Calculated properties

amorphous oxide of Ga and Zn in the atomic ratio 5:1, Ga atom (bonded to 4 O; 2.87 Å from the defect) at interstitial H (charge -1; as H on metal; nearest metals Ga at 1.6 Å, Zn at 2.2 Å, Zn at 2.8 Å, Ga at 2.9 Å and Ga at 3.0 Å) by r²SCAN (remark: not checked against measurements; a learned potential made the glass; usually not the lowest form at this charge; without the cell's charged background, about 0.2 eV higher per unit of positive charge; with the core hole its sign may differ) => initial-state Ga 1s core-level shift (CLS) from the mean Ga binding energy in the defect-free film 0.40 eV, defect-induced initial-state shift in the Ga 1s binding energy of the same atom 0.00 eV
amorphous In-Ga oxide (In:Ga = 1:2), O atom (bonded to 3 Ga; 3.05 Å from the defect) at interstitial H (charge -1; as a hydroxyl; nearest metals Ga at 2.4 Å, Ga at 2.4 Å, Ga at 2.5 Å, In at 2.6 Å and Ga at 3.1 Å) by HSE06 on r2SCAN geometries (remark: such values missed their lab check; a learned potential made the glass; metals trap two of the electrons, and in HSE06 such forms are almost never as stable as charge +1; includes a lasting rearrangement of the glass) => ¹⁷O QCC (C_Q) 6.17 MHz
Nb4N3 (I4/mmm), In migration by the vacancy mechanism, on Nb's site, paired with a vacancy of Nb by r²SCAN (remark: not checked against measurements; activation energies built on it missed their lab check) => migration energy in the (001) plane 3.87 eV, E_m (3D), upper bound 4.29 eV, peak energy of the highest impurity–vacancy exchange step, measured from the most strongly bound impurity–vacancy pair 2.61 eV
Al (Fm-3m), randomly placed Pd atoms on Al sites, 2.9 per 100 lattice sites by PBEsol => ρ_calc 3.03 g/cm³, volumetric strain with respect to the ideal crystal with an equal number of sites (error bar of at least 0.5 percentage points) -1.0 %
monoclinic zirconium(IV) oxide, lanthanum–titanium complex (LaZr–TiZr), charge -2, spin 1/2, about C1 symmetry, nucleus: Zr with 7 O at 2.05 to 2.32 Å, 3.55 Å from the atom with the most spin by HSE06 => net unpaired spin inside the atomic Voronoi polyhedron 0.004 electrons, PAW-sphere s spin population of the atom 0.001 electrons, N_d↑ − N_d↓ in the atom's PAW sphere 0.003 electrons
bare monoclinic HfO2(-111), etch step *HfBr + HBr(g) → *HfBr-Br + H (on 1 O), where Br is shared with Hf (HBr splitting its H-Br bond; once the site has reacted with 1 HBr), 1.31 nm² cell by ωB97M-V//r2SCAN+rVV10 (remark: not checked against measurements) => E_ads of the reactant prior to reaction (more negative = stronger binding) -0.65 eV
initially bare Au(100), after adsorbing 5.9 Cl per nm², removal of one surface atom as AuCl(g), 1.34 nm² cell by RPBE//r2SCAN+rVV10 (remark: not checked against measurements; an upper bound) => lowest removal energy found among the sites, with any ligands supplied by the surface 1.58 eV
amorphous Ga-Zn oxide (Ga:Zn = 1:5), O atom (bonded to 1 Ga and 3 Zn; 3.53 Å from the defect) at an O vacancy with one H 2.3 Å away (charge -1; as H on metal; the missing O was bonded to 1 Ga and 3 Zn; the metals nearest to the vacant site are Zn at 1.3 Å, Ga at 1.5 Å, Zn at 2.0 Å, Zn at 2.4 Å and Zn at 3.5 Å) by r²SCAN (remark: not checked against measurements; a learned potential made the glass; metals trap two of the electrons, and in HSE06 such forms are almost never as stable as charge +1; without the cell's charged background, about 0.2 eV higher per unit of positive charge; with the core hole its sign may differ) => initial-state O 1s core-level shift (CLS) from the mean O binding energy in the defect-free film 0.45 eV, defect-induced initial-state shift in the O 1s binding energy of the same atom -0.04 eV
a regular As-As bond with added O near the interface of Al2O3 on As-terminated GaAs(001), 1.0 Å into the GaAs from interface 1, the upper As-terminated (001) face of GaAs against Al2O3 by HSE06 (remark: one site in one model; the passivant doesn't stay bonded at the defect; the defect moves or rebonds away from this site; includes a wider rearrangement of the stack; not checked against measurements) => E_b(O) at constant q = 0 (vs. free O atom, E_b > 0 means bound) 4.84 eV, E_b(O) at constant q = -1 (vs. free O atom, E_b > 0 means bound) 5.17 eV, E_bind(O) (relative to the isolated atom, ε_F at the VBM of GaAs, positive if exothermic) 4.84 eV, O binding energy relative to the gas-phase atom (positive when bound, E_F midway between the VBM and CBM of GaAs) 4.84 eV
diamond (carbon), substitutional vanadium, charge +1 by r²SCAN (remark: such values missed their lab check; one k-point can split like atoms by about 0.3 eV) => initial-state C 1s core-level binding-energy shift relative to the perfect crystal, averaged over 3 atoms 1.8 Å from the defect center 0.15 eV, C 1s binding energy shift relative to defect-free bulk in the initial-state approximation (single atom 2.1 Å from the defect centre) -0.25 eV, initial-state C 1s core-level binding-energy shift relative to the perfect crystal, averaged over 3 atoms 2.2 Å from the defect center 1.58 eV, initial-state C 1s core-level binding-energy shift relative to the perfect crystal, averaged over 3 atoms 2.5 Å from the defect center 1.42 eV, initial-state C 1s core-level binding-energy shift relative to the perfect crystal, averaged over 5 atoms 2.7 Å from the defect center 0.86 eV, initial-state C 1s core-level binding-energy shift relative to the perfect crystal, averaged over 2 atoms 3.6 Å from the defect center 1.01 eV
GaN (P63mc) with Sn on 6.25% of the N sites (2.7×10²¹ cm⁻³), periodic array of neutral dopants, at the undoped r2SCAN lattice, no spin-orbit coupling by LAK on r2SCAN geometries (remark: not checked against measurements) => computed average energy of the spin-minority Sn p gap state, referenced to the valence-band maximum 1.42 eV, computed minority-spin Sn p in-gap band minimum relative to the VBM 0.96 eV, computed upper edge of the minority-spin Sn p in-gap level relative to the VBM 1.98 eV, fractional occupation of the minority-spin Sn p level within the gap 100 %, share on Sn of the minority-spin Sn p level in the gap 36 %
amorphous In-Ga oxide (In:Ga = 2:1), O atom (of a hydroxyl; neighbours In at 2.15 Å (which has 6 O), In at 2.16 Å (6 O); H at 0.969 Å; 0.97 Å from the defect) at interstitial H (charge +1; as a hydroxyl; nearest metals In at 2.5 Å, In at 2.6 Å, In at 2.8 Å, Ga at 2.9 Å and In at 3.0 Å) by r²SCAN (remark: such values missed their lab check; a learned potential made the glass; includes a lasting rearrangement of the glass) => ¹⁷O QCC (C_Q) -6.78 MHz, EFG asymmetry parameter η 0.52
Si-O bond rupture in the Si(C6H5)(OH)2-OSiH3 model cluster by HF2⁻(aq), representing a low-k film or a silane monolayer, 3 further explicit waters, etchant at 1 mol/L, an alternative to the lowest path found, associative path by LC-ωPBE-D3(BJ)/SMD//B3LYP-D4 (remark: this method missed its lab check) => effective activation Gibbs energy at 25 °C (maximum rise above the lowest preceding minimum, reactants included) 52.9 kJ mol⁻¹
interstitial O near the a-Al2O3/a-InGa3Zn2O8 interface, 2.2 Å into the amorphous InGa3Zn2O8 from interface 1, bonded to 1 Al + 1 In + 1 Zn at charge +2, bonded to 2 Al + 1 Ga + 1 Zn at charge -2 by HSE06 (remark: one site in one model; a metastable level; the defect moves or rebonds away from this site; not converged with the cell's size; this method missed its lab check; includes rebonding) => ΔQ (+2/+1) 14.5 amu^½ Å
HfSSe (S-Hf-Se from the bottom) on SnS2 bilayer in AbC CbA stacking, sites lettered from the bottom, anions in capitals, strained to a common lattice by r2SCAN+rVV10 (remark: not checked against measurements) => relative energy ΔE (reference: AbC AcB stacking) 62.74 meV per unit cell, interlayer distance between facing atomic planes 3.679 Å, electrostatic potential jump from the vacuum below to the vacuum above -98.3 mV
a single Ti adatom on Cu(110) under 1.5% of biaxial compression by transition-state theory on r2SCAN+rVV10 (remark: not checked against measurements; the prefactor is assumed, and may be tenfold off) => site-exchange rate per path with a top-layer atom, 25 °C 1.7e+08 s⁻¹, site-exchange rate per path with a top-layer atom, 100 °C 1.2e+09 s⁻¹, site-exchange rate per path with a top-layer atom, 250 °C 1.1e+10 s⁻¹, site-exchange rate per path with a top-layer atom, 400 °C 3.7e+10 s⁻¹
Ir(111), with a quarter layer of O in fcc hollows (2×2), O atom (bonded to C, and to 2 Ir of the surface) of intact adsorbed HCHO, coverage 0.98 per nm² by r2SCAN on r2SCAN+rVV10 geometries (remark: at best metastable, as a reacted form is lower) => O Bader charge (ground state) -0.91 e, net Bader charge of the core-ionized oxygen atom, core-hole charge included -0.66 e, extra electrons in the adsorbate's Bader volumes with the core hole relative to the ground state (overestimate of charge transfer) 0.78
the reaction Hf(CH3)2Cp2* → Hf(cyclo[CCHCHCHCH])(CH3)2(Cp)* + H* on Si-terminated HfSi(210) (axes b < c < a) by harmonic transition-state theory on RPBE//rev-vdW-DF2 => log₁₀ of the forward rate constant k_f (s⁻¹) at 200 °C 1.4, log₁₀ of the forward rate constant k_f (s⁻¹) at 300 °C 3.4, log₁₀ of the forward rate constant k_f (s⁻¹) at 400 °C 4.8, log10 of the reactive sticking coefficient at 300 °C -15.5
bare (0001)-oriented ruthenium surface, C atom (bonded to H, 2 C and Mo; C-C 1.39 to 1.42 Å, C-Mo 2.40 Å; one of 5 alike) of intact adsorbed Mo(C6H6)2, coverage 0.99 per nm² by PBEsol ΔSCF on r2SCAN+rVV10 geometries (remark: not checked against measurements; partly dissociated, with a bond stretched by over 18%; at best metastable, as a reacted form is lower; a charge-transfer final state, so the main line may lie higher) => core-level C 1s binding-energy shift (relative to C bonded to H, 2 C and Mo in gaseous Mo(C6H6)2, after adding the adsorbate-free surface's work function) -0.01 eV
Si (elemental silicon), boron–manganese complex (B_Si–Mn_i), net spin 5 μB at charge +1 and 4 μB at charge 0 by HSE06 => E(+1/0) - E_VBM 0.78 eV, E_CBM - E(+1/0) 0.36 eV
N on Si's site near the interface of pseudomorphic Si0.75Ge0.25 on Si(001), 3.7 Å into the Si from interface 1, at a site bonded to 4 Si by HSE06 (remark: one site in one model; this method missed its lab check) => effective correlation energy U_eff at charge state 0 0.45 eV
RuSi (ruthenium monosilicide) (Pm-3m), vacancy-mediated migration of rhodium, on Si's site, paired with a vacancy of Si, rich limits set by the pure elements or spontaneous vacancies, ignoring other compounds by PBEsol on r2SCAN geometries (remark: the same calculation in r2SCAN missed its lab check; an upper bound; diffusion in real samples may be far faster) => activation energy of diffusion with equilibrium vacancies, Ru-rich 2.12 eV, activation energy of diffusion with equilibrium vacancies, Si-rich 3.04 eV
bare hexagonal La2O3(0001) surface, B atom (in B2H6; bonded to 4 H, and to La of the surface) of reacted B2H6 (rearranged), coverage 0.83 per nm² by r2SCAN on r2SCAN+rVV10 geometries (remark: other products may be lower) => B Bader charge (ground state) 1.76 e
an extra Rh atom in amorphous SrTiO3, mean over cells' lowest sites by HSE06 on r2SCAN geometries (remark: not checked against measurements; a learned potential made the glass) => E(+3/+2) - E_VBM 1.92 eV, E(+2/+1) - E_VBM 2.18 eV, E(+1/−1) - E_VBM 3.62 eV